{"formula": "amorphous Ta₃N₅ network", "case": "reaction Ta-N + H2 → Ta-H + H-N of one molecule with one Ta-N bond, for one representative 2.18 Å Ta–N bond, attacked Ta coordinated by 6 N, leaving N by 3 Ta, at 92° and 95° to the breaking bond", "xc": "r²SCAN+rVV10", "remark": "a learned potential made the glass; the attacked bond doesn't fully break", "zero-point correction to the transition-state energy (relative to the free gas and the empty glass) [eV]": 0.12}